Simulation summary

Ag_S point defect in suspended monolayer 2H-WS2; rev-vdW-DF2 (remark: a lower bound, as the guest's own compounds aren't counted; not checked against measurements); formation energy when neutral (W-rich, with Ag from fcc Ag): 2.47 eV; formation energy when neutral (S-rich, with Ag from fcc Ag): 3.72 eV
isolated Br adatom on an unsupported hBN monolayer; r²SCAN+rVV10 (remark: not checked against measurements); formation energy when neutral (from solid Br): 0.95 eV
Re_Mo point defect in suspended monolayer 2H-MoS2; r²SCAN+rVV10 (remark: depends on the cell's size; not checked against measurements); formation energy when neutral (from hcp Re and bcc Mo): 1.94 eV
substrate-free 1L 2H-MoSe2 containing an intralayer Ti interstitial; rev-vdW-DF2 (remark: the same atoms are lower as another defect; not checked against measurements); formation energy when neutral (from hcp Ti): 2.53 eV
substrate-free 1L 2H-MoTe2 containing an intralayer O interstitial; r²SCAN+rVV10 (remark: not checked against measurements); formation energy when neutral (from O2 gas): -0.69 eV
In-substitutional Be in freestanding ML InSe; rev-vdW-DF2 (remark: a lower bound, as the guest's own compounds aren't counted; not checked against measurements); formation energy when neutral (In-rich, with Be from hcp Be): 0.73 eV; formation energy when neutral (Se-rich, with Be from hcp Be): -0.16 eV
OH_S substitutional complex in monolayer 1T-HfS2 without substrate; r²SCAN+rVV10 (remark: depends on the cell's size; not checked against measurements); formation energy when neutral (from O2 gas, H2 gas and α-S): -1.65 eV
H atom adsorbed on the surface of a freestanding 1T-SnS2 monolayer; rev-vdW-DF2 (remark: not checked against measurements); formation energy when neutral (from H2 gas): 0.63 eV
an adatom of C on free-standing monolayer 1T-PtSe2; r²SCAN+rVV10 (remark: depends on the cell's size; the same atoms are lower as another defect; not checked against measurements); formation energy when neutral (from graphite): 4.30 eV
substrate-free 1L 2H-WSe2 containing an intralayer C interstitial; HSE06 (remark: the same atoms are lower as another defect; not checked against measurements); formation energy when neutral (from graphite): 3.82 eV
Br_S in free-standing monolayer 1T-PtS2; rev-vdW-DF2 (remark: not checked against measurements); formation energy when neutral (from solid Br and α-S): 0.98 eV
Ga_ad on free-standing ML GaSe; rev-vdW-DF2 (remark: a carrier spreads over the cell; not checked against measurements); formation energy when neutral (from solid Ga): 1.57 eV; formation energy when neutral (Ga-rich): 1.57 eV; formation energy when neutral (Se-rich): 2.62 eV
F_ad on free-standing ML GaTe; r²SCAN+rVV10 (remark: the same atoms are lower as another defect; not checked against measurements); formation energy when neutral (from F2 gas): -1.59 eV
O on As's site in free-standing monolayer arsenene (buckled honeycomb); rev-vdW-DF2 (remark: depends on the cell's size; not checked against measurements); formation energy when neutral (from O2 gas and solid As): -0.47 eV; formation energy when neutral (with As from the monolayer itself and the rest from the elements): -0.34 eV
Se-for-P substitution in suspended monolayer black phosphorus; rev-vdW-DF2 (remark: not checked against measurements); formation energy when neutral (from solid Se and black P): 0.90 eV; formation energy when neutral (with P from the monolayer itself and the rest from the elements): 1.00 eV
Au_ads on free-standing monolayer puckered SnS; HSE06 (remark: not checked against measurements); formation energy when neutral (from fcc Au): 1.67 eV
As_S in free-standing monolayer 1T-ZrS2; HSE06 (remark: a lower bound, as the guest's own compounds aren't counted; not checked against measurements); formation energy when neutral (Zr-rich, with As from solid As): 0.42 eV; formation energy when neutral (S-rich, with As from solid As): 3.06 eV
Ni replacing one Pd atom in isolated 1L pentagonal PdSe2; HSE06 (remark: a hybrid suits the metal reservoir poorly; a lower bound, as the guest's own compounds aren't counted; not checked against measurements); formation energy when neutral (Se-rich, with Ni from fcc Ni): -0.93 eV; formation energy when neutral (Pd-rich, with Ni from fcc Ni): 0.37 eV
P_Se in free-standing monolayer 1T-HfSe2; r²SCAN+rVV10 (remark: depends on the cell's size; a lower bound, as the guest's own compounds aren't counted; not checked against measurements); formation energy when neutral (Hf-rich, with P from black P): -0.02 eV; formation energy when neutral (Se-rich, with P from black P): 2.18 eV
Au_ads on free-standing monolayer puckered GeSe; HSE06 (remark: not checked against measurements); formation energy when neutral (from fcc Au): 1.56 eV
Bi_ad on free-standing ML GaS; r²SCAN+rVV10 (remark: not checked against measurements); formation energy when neutral (from solid Bi): 2.34 eV
F atom adsorbed on the surface of a freestanding 1T-SnSe2 monolayer; HSE06 (remark: the same atoms are lower as another defect; not checked against measurements); formation energy when neutral (from F2 gas): -0.98 eV